Calculated properties

Formula; Case; Method; Remark; Shortest Al-Mo distance from the solute [Å]; Shortest Al-Ti distance from the solute [Å]; Shortest Al-N distance from the solute [Å]; Bader charge of the Al solute [e]; Hirshfeld magnetic moment of the Al solute [μB]; Voronoi volume of the Al solute [Å³]
Al at the coincidence interface of Mo(110) with Ti-terminated TiN(111); most stable site, one solute atom per 0.98 nm², matched at 14:13 surface cells, rotated by 0.8°, TiN strained by 0.2% and -2.7%; r²SCAN; an idealized interface, with no sites tried inside the TiN; 2.70; 2.75; 3.57; 0.53; 0.00; 16.3